HSE06 run on La3O4I (space group P4/mmm) finished: calculated lowest direct bandgap = 4.02 eV